Simulation summary

According to r²SCAN+rVV10 with HSE06 band edges, F-43m SiGe(110) on F-43m GaSb(110) has a valence offset (film less substrate) of 0.204 eV and a conduction offset (film less substrate) of 0.598 eV. According to HSE06+SOC, the In$_{0.25}$Al$_{0.125}$Ga$_{0.625}$As/Al$_{0.875}$Ga$_{0.125}$As$_{0.75}$Sb$_{0.25}$ heterojunction grown on GaAs(001) has an electron barrier from the first layer into the second of 0.206 eV, a hole barrier from the first layer into the second of 0.0522 eV, a calculated first layer's gap of 1.16 eV and a calculated second layer's gap of 1.41 eV. According to r²SCAN+rVV10 with HSE06 band edges, tetragonal BaTiO$_3$(110) on a cubic InSb(110) substrate has a valence offset (film less substrate) of -2.61 eV and a conduction offset (film less substrate) of 0.584 eV. According to r²SCAN+rVV10, a film of tetragonal TiAl$_3$(001) on tetragonal Cr$_5$B$_3$(001) has a work of separation of 5.43 J/m², a shortest distance across of 2.37 Å and a contact potential of -1.11 eV.